Computed values

Task: estimate the DFT-r2SCAN result for S incorporated on the N sublattice (next to 2 Al and 2 Ga) in monoclinic GaAl2N3 (P2) (1 of 12 replaced).
Answer: substitution energy 3.37 eV

Q: What does DFT-PBEsol give for the cubic ThPdSn (110) surface (F-43m) (film thickness 7.1 Å)?
A: The calculated band gap is 0.00 eV.

Q: What does DFT-r2SCAN give for the α-MgH2 (001) surface (P42/mnm) (film thickness 4.5 Å)?
A: The calculated smallest direct gap is 3.907 eV.

Task: estimate the revTPSS result for triclinic SnPbSi4Ge6 (P1) (remark: doubtful: it includes the strain energy of another functional's geometry).
Answer: energy of mixing from SnSi2Ge3 and PbSi2Ge3 in the Cm structure 1.373 meV/atom

Q: What does DFT-PBEsol give for P incorporated on the O sublattice in hematite (Fe2O3) (dopant: P, 16.7%)?
A: The spin polarisation near the Fermi level is -43.86 %, the net spin moment of the cell is 8.935 μB and the largest spin moment on one atom is 2.909 μB.

Task: estimate the DFT-PBEsol result for hexagonal Ti4HgPbC2 (P-6m2).
Answer: lattice constant a 3.136 Å and lattice constant c 13.88 Å

Q: What does PBE0@PBE give for a 2D form of hexagonal InS (P-6m2) (2-layer-thick film)?
A: The ionization energy is 6.89 eV.

Q: What does DFT-PBEsol give for Mo incorporated on the W sublattice in hexagonal HfWN2 (P-6m2) (1 of 9 replaced)?
A: The density of states within about 0.4 eV of the Fermi level is 0.195 states/eV per atom.

Task: estimate the rVV10 result for a sheet of GeBi2S2Te2 (R3m) (1 layer).
Answer: energy of formation -0.18 eV/atom

Task: estimate the HSEsol result for Se incorporated on the Br sublattice (next to 1 Cr and 2 Cu) in monoclinic CuCrBr4 (P2/m) (1 of 16 replaced).
Answer: net spin moment of the cell 11 μB and largest spin moment on one atom 3.032 μB

Task: estimate the DFT-PBEsol result for the (11-20) surface of Ca2SeTe (R3m) (7.1 Å film).
Answer: ionization energy 4.93 eV

Task: estimate the DFT-PBEsol result for SiGe2N4 (Fd-3m).
Answer: highest zone-centre vibration of the computed cell 856.2 cm⁻¹ and energy of mixing from Ge3N4 and Si3N4 in the Fd-3m structure 83.17 meV/atom

Task: estimate the DFT-r2SCAN result for the monoclinic Sc2AlIn3N6 (010) surface (C2/m) (film thickness 14.3 Å) (remark: doubtful: it includes the strain energy of another functional's geometry).
Answer: surface energy 2.02 J/m2

Task: estimate the PET-OMat-S+D3(BJ) (machine-learned potential) result for a neutral Ga vacancy (site 2 of 2) in In4Ga3AlN8 (P-4) (32-atom cell, from the pure elements).
Answer: defect formation energy 6.91 eV

Task: estimate the DFT-PBE result for the orthorhombic PdNiAg2 (110) surface (Pmmm) (film thickness 4.6 Å).
Answer: density of states within about 0.2 eV of the Fermi level 1.017 states/eV per atom, spin polarisation near the Fermi level -58.84 % and largest spin moment on one atom 0.663 μB

Task: estimate the EAM (force field) result for cubic WAu (Pm-3m) (remark: doubtful: the cell is unstable against strain in DFT).
Answer: shear modulus (Hill average) 79.77 GPa and Young's modulus (Hill average) 219.6 GPa